crystal	space group	system	theory	remark	result
beta-Si$_3$N$_4$	-	vacancy-O pair ($\mathrm{Vac_{N}}$–$\mathrm{O_{N}}$), 3-fold Si-coordinated N site (mean distance 1.73 Å) and 3-fold Si-coordinated N site (mean distance 1.74 Å), total magnetic moment 0 μB for q = +2 and 1 μB for q = +1, metastable configuration for q = +1	DD-r²SCAN	one charge is never the lowest (negative U); the pair isn't bound at some charges; such values missed their lab check	relaxation energy (charge +2, from the geometry of charge +1) 0.97 eV; Huang Rhys factor (charge +2, from the geometry of charge +1) 19; effective phonon energy (charge +2, along the +2/+1 configuration coordinate) 44 meV; relaxation energy (charge +1, from the geometry of charge +2) 0.96 eV; Huang Rhys factor (charge +1, from the geometry of charge +2) 19; effective phonon energy (charge +1, along the +2/+1 configuration coordinate) 42 meV
monoclinic HfO$_2$	P2$_1$/c, monoclinic	H-Ca pair ($\mathrm{H_{i}}$–$\mathrm{Ca_{Hf}}$), M$_{tot}$ = 0 μ_B at q = +1, M$_{tot}$ = 1 μ_B at q = 0, metastable state at q = 0	hybrid DFT (HSE06)	one charge is never the lowest (negative U); such values missed their lab check	relaxation energy (charge 0, from the geometry of charge +1) 4.30 eV
β-Ga$_2$O$_3$	C2/m, monoclinic	vacancy-S pair ($\mathrm{Vac_{O}}$–$\mathrm{S_{O}}$), 3-fold Ga-coordinated O site (mean distance 1.91 Å) and 4-fold Ga-coordinated O site (mean distance 2.01 Å), total magnetic moment 0 μB for q = +2 and 1 μB for q = +1, metastable configuration for q = +1	DD-r²SCAN	one charge is never the lowest (negative U); such values missed their lab check	relaxation energy (charge +2, from the geometry of charge +1) 1.24 eV; Huang Rhys factor (charge +2, from the geometry of charge +1) 35; effective phonon energy (charge +2, along the +2/+1 configuration coordinate) 30 meV; effective phonon energy (charge +1, along the +2/+1 configuration coordinate) 26 meV
zinc-blende ZnS	F-43m	interstitial H, net spin 0 μB at charge +1 and 1 μB at charge 0	hybrid DFT (HSE06)	a lower electronic state was found; one charge is never the lowest (negative U); from an extrapolated curve; such values missed their lab check	relaxation energy (charge 0, from the geometry of charge +1) 1.38 eV
4H-SiC	P6$_3$mc, hexagonal	H-Ti pair ($\mathrm{H_{i}}$–$\mathrm{Ti_{Si}}$), Si_k site, net magnetic moment 0 μB when the charge is +1 and 1 μB when it is 0	hybrid DFT (HSE06)	one charge is never the lowest (negative U); such values missed their lab check	relaxation energy (charge +1, from the geometry of charge 0) 0.68 eV; Huang Rhys factor (charge +1, from the geometry of charge 0) 17; effective phonon energy (charge +1, along the +1/0 configuration coordinate) 36 meV; relaxation energy (charge 0, from the geometry of charge +1) 0.62 eV; Huang Rhys factor (charge 0, from the geometry of charge +1) 19; effective phonon energy (charge 0, along the +1/0 configuration coordinate) 29 meV
rhombohedral perovskite lanthanum aluminate	-	bismuth incorporated on the aluminum sublattice, spin-polarized, total moment 1 μB at charge state +1 and 0 μB at charge state 0	DFT (r2SCAN)	one charge is never the lowest (negative U); such values missed their lab check	relaxation energy (charge +1, from the geometry of charge 0) 1.13 eV; Huang Rhys factor (charge +1, from the geometry of charge 0) 46; effective phonon energy (charge +1, along the +1/0 configuration coordinate) 19 meV; relaxation energy (charge 0, from the geometry of charge +1) 1.12 eV; Huang Rhys factor (charge 0, from the geometry of charge +1) 37; effective phonon energy (charge 0, along the +1/0 configuration coordinate) 25 meV
ordered Hf$_{0.5}$Zr$_{0.5}$O$_2$	Pc, monoclinic	Sr-for-Hf substitution ($\mathrm{Sr_{Hf}}$), M$_{tot}$ = 0 μ_B at q = 0, M$_{tot}$ = 1 μ_B at q = -1	HISS	a lower electronic state was found; one charge is never the lowest (negative U); from an extrapolated curve; such values missed their lab check	relaxation energy (charge -1, from the geometry of charge 0) 4.85 eV; Huang Rhys factor (charge -1, from the geometry of charge 0) 190
MgO	Fm-3m	Cd on Mg's site, net spin 1 μB at charge +1 and 0 μB at charge 0	DD-r²SCAN	such values missed their lab check	relaxation energy (charge +1, from the geometry of charge 0) 0.89 eV; Huang Rhys factor (charge +1, from the geometry of charge 0) 12; effective phonon energy (charge +1, along the +1/0 configuration coordinate) 62 meV; relaxation energy (charge 0, from the geometry of charge +1) 1.00 eV; Huang Rhys factor (charge 0, from the geometry of charge +1) 13; effective phonon energy (charge 0, along the +1/0 configuration coordinate) 68 meV
cubic C	Fd$\bar{3}$m, cubic	vacancy-S pair ($\mathrm{Vac_{C}}$–$\mathrm{S_{C}}$), M$_{tot}$ = 0 μ_B at q = 0, M$_{tot}$ = 1 μ_B at q = -1	DFT (r2SCAN)	such values missed their lab check	relaxation energy (charge 0, from the geometry of charge -1) 0.20 eV; Huang Rhys factor (charge 0, from the geometry of charge -1) 2.2; effective phonon energy (charge 0, along the 0/-1 configuration coordinate) 91 meV; relaxation energy (charge -1, from the geometry of charge 0) 0.20 eV; Huang Rhys factor (charge -1, from the geometry of charge 0) 2.1; effective phonon energy (charge -1, along the 0/-1 configuration coordinate) 91 meV
cubic In$_2$O$_3$	-	N in an interstitial position ($\mathrm{N_{i}}$), M$_{tot}$ = 1 μ_B at q = +2, M$_{tot}$ = 2 μ_B at q = +1	DD-r²SCAN	from an extrapolated curve; such values missed their lab check	relaxation energy (charge +2, from the geometry of charge +1) 2.81 eV; relaxation energy (charge +1, from the geometry of charge +2) 3.58 eV
alpha-Al$_2$O$_3$	R$\bar{3}$c, rhombohedral	Te-for-O substitution ($\mathrm{Te_{O}}$), M$_{tot}$ = 0 μ_B at q = 0, M$_{tot}$ = 1 μ_B at q = -1	HISS	one charge is never the lowest (negative U); from an extrapolated curve; such values missed their lab check	relaxation energy (charge -1, from the geometry of charge 0) 3.52 eV
alpha-quartz SiO$_2$	-	Cu-B pair ($\mathrm{Cu_{i}}$–$\mathrm{B_{Si}}$), M$_{tot}$ = 0 μ_B at q = 0, M$_{tot}$ = 1 μ_B at q = -1	DFT (r2SCAN)	one charge is never the lowest (negative U); such values missed their lab check	relaxation energy (charge 0, from the geometry of charge -1) 2.84 eV; Huang Rhys factor (charge 0, from the geometry of charge -1) 80; effective phonon energy (charge 0, along the 0/-1 configuration coordinate) 32 meV; effective phonon energy (charge -1, along the 0/-1 configuration coordinate) 30 meV; emission width at 0 K (hole capture at charge -1) 0.68 eV
CdTe	-	H in an interstitial position ($\mathrm{H_{i}}$), M$_{tot}$ = 1 μ_B at q = 0, M$_{tot}$ = 0 μ_B at q = -1	hybrid DFT (HSE06)	one charge is never the lowest (negative U); from an extrapolated curve; such values missed their lab check	relaxation energy (charge -1, from the geometry of charge 0) 1.53 eV
wurtzite ZnO	P63mc	Cu on Zn's site next to a vacancy of O, net spin 1 μB at charge 0 and 0 μB at charge -1	hybrid DFT (HSE06)	one charge is never the lowest (negative U); such values missed their lab check	relaxation energy (charge 0, from the geometry of charge -1) 0.91 eV; Huang Rhys factor (charge 0, from the geometry of charge -1) 48; effective phonon energy (charge 0, along the 0/-1 configuration coordinate) 16 meV; relaxation energy (charge -1, from the geometry of charge 0) 1.10 eV; Huang Rhys factor (charge -1, from the geometry of charge 0) 43; effective phonon energy (charge -1, along the 0/-1 configuration coordinate) 22 meV
rutile (TiO$_2$)	-	Fe-for-Ti substitution ($\mathrm{Fe_{Ti}}$), M$_{tot}$ = 5 μ_B at q = -1, M$_{tot}$ = 4 μ_B at q = -2	HISS	depends on the cell's size; such values missed their lab check	relaxation energy (charge -1, from the geometry of charge -2) 0.98 eV; Huang Rhys factor (charge -1, from the geometry of charge -2) 14; effective phonon energy (charge -1, along the -1/-2 configuration coordinate) 62 meV; relaxation energy (charge -2, from the geometry of charge -1) 0.94 eV; Huang Rhys factor (charge -2, from the geometry of charge -1) 15; effective phonon energy (charge -2, along the -1/-2 configuration coordinate) 58 meV
AlN	-	Tc-for-Al substitution ($\mathrm{Tc_{Al}}$), M$_{tot}$ = 1 μ_B at q = +1, M$_{tot}$ = 0 μ_B at q = 0	DD-r²SCAN	such values missed their lab check	relaxation energy (charge +1, from the geometry of charge 0) 0.71 eV; Huang Rhys factor (charge +1, from the geometry of charge 0) 12; effective phonon energy (charge +1, along the +1/0 configuration coordinate) 51 meV; relaxation energy (charge 0, from the geometry of charge +1) 0.70 eV; Huang Rhys factor (charge 0, from the geometry of charge +1) 12; effective phonon energy (charge 0, along the +1/0 configuration coordinate) 50 meV
cubic BAs	-	Sr-for-B substitution ($\mathrm{Sr_{B}}$)	hybrid DFT (HSE06)	unreliable, as a larger cell changes the relaxation energy greatly; not checked against measurements	relaxation energy (hole capture at charge -1) 0.19 eV; mean phonon energy (hole capture at charge -1) 38 meV
BN	F-43m	interstitial N, net spin 1 μB at charge 0 and 0 μB at charge -1	HISS	such values missed their lab check	relaxation energy (charge 0, from the geometry of charge -1) 0.66 eV; Huang Rhys factor (charge 0, from the geometry of charge -1) 5.5; effective phonon energy (charge 0, along the 0/-1 configuration coordinate) 111 meV; relaxation energy (charge -1, from the geometry of charge 0) 0.78 eV; Huang Rhys factor (charge -1, from the geometry of charge 0) 6.5; effective phonon energy (charge -1, along the 0/-1 configuration coordinate) 113 meV
Ge	-	C-Bi pair ($\mathrm{C_{Ge}}$–$\mathrm{Bi_{Ge}}$), M$_{tot}$ = 1 μ_B at q = 0, M$_{tot}$ = 0 μ_B at q = -1	HISS	such values missed their lab check	relaxation energy (charge 0, from the geometry of charge -1) 0.15 eV; Huang Rhys factor (charge 0, from the geometry of charge -1) 7.1; effective phonon energy (charge 0, along the 0/-1 configuration coordinate) 21 meV; relaxation energy (charge -1, from the geometry of charge 0) 0.12 eV; Huang Rhys factor (charge -1, from the geometry of charge 0) 5.9; effective phonon energy (charge -1, along the 0/-1 configuration coordinate) 21 meV
tetragonal SrTiO3	I4/mcm	Rh on Ti's site, net spin 1 μB at charge 0 and 0 μB at charge -1	DFT (r2SCAN)	depends on the cell's size; may include a distortion of the host itself; such values missed their lab check	relaxation energy (charge 0, from the geometry of charge -1) 0.68 eV; Huang Rhys factor (charge 0, from the geometry of charge -1) 13; effective phonon energy (charge 0, along the 0/-1 configuration coordinate) 38 meV; relaxation energy (charge -1, from the geometry of charge 0) 0.70 eV; Huang Rhys factor (charge -1, from the geometry of charge 0) 13; effective phonon energy (charge -1, along the 0/-1 configuration coordinate) 40 meV
InP	-	Re-for-In substitution ($\mathrm{Re_{In}}$), M$_{tot}$ = 2 μ_B at q = +2, M$_{tot}$ = 1 μ_B at q = +1	DFT (r2SCAN)	such values missed their lab check	relaxation energy (charge +2, from the geometry of charge +1) 0.09 eV; Huang Rhys factor (charge +2, from the geometry of charge +1) 4.3; effective phonon energy (charge +2, along the +2/+1 configuration coordinate) 17 meV; relaxation energy (charge +1, from the geometry of charge +2) 0.09 eV; Huang Rhys factor (charge +1, from the geometry of charge +2) 4.4; effective phonon energy (charge +1, along the +2/+1 configuration coordinate) 18 meV
cubic Y$_2$O$_3$	-	N-for-O substitution ($\mathrm{N_{O}}$), M$_{tot}$ = 1 μ_B at q = +2, M$_{tot}$ = 0 μ_B at q = +1	hybrid DFT (HSE06)	one charge is never the lowest (negative U); the spin is unsure; such values missed their lab check	relaxation energy (charge +2, from the geometry of charge +1) 1.34 eV; Huang Rhys factor (charge +2, from the geometry of charge +1) 27; effective phonon energy (charge +2, along the +2/+1 configuration coordinate) 45 meV; relaxation energy (charge +1, from the geometry of charge +2) 1.29 eV; Huang Rhys factor (charge +1, from the geometry of charge +2) 29; effective phonon energy (charge +1, along the +2/+1 configuration coordinate) 39 meV
cuprite (Cu$_2$O)	-	H in an interstitial position ($\mathrm{H_{i}}$), M$_{tot}$ = 0 μ_B at q = +1, M$_{tot}$ = 1 μ_B at q = 0, metastable state at q = +1	DD-r²SCAN	such values missed their lab check	relaxation energy (charge +1, from the geometry of charge 0) 0.11 eV; Huang Rhys factor (charge +1, from the geometry of charge 0) 5.2; effective phonon energy (charge +1, along the +1/0 configuration coordinate) 17 meV; relaxation energy (charge 0, from the geometry of charge +1) 0.12 eV; Huang Rhys factor (charge 0, from the geometry of charge +1) 5.5; effective phonon energy (charge 0, along the +1/0 configuration coordinate) 17 meV
monoclinic ZnGaInO$_4$	P2/m, monoclinic	Sn-N pair ($\mathrm{Sn_{In}}$–$\mathrm{N_{O}}$), ordered cations, In site: 6 O, ⟨d⟩ = 2.19 Å, O site: 1 Ga + 3 In, ⟨d⟩ = 2.15 Å, M = 1 μB (q = +1) and 0 μB (q = 0)	hybrid DFT (HSE06)	the pair isn't bound at some charges; such values missed their lab check	relaxation energy (charge +1, from the geometry of charge 0) 0.94 eV; Huang Rhys factor (charge +1, from the geometry of charge 0) 29; effective phonon energy (charge +1, along the +1/0 configuration coordinate) 27 meV; relaxation energy (charge 0, from the geometry of charge +1) 1.10 eV; Huang Rhys factor (charge 0, from the geometry of charge +1) 31; effective phonon energy (charge 0, along the +1/0 configuration coordinate) 31 meV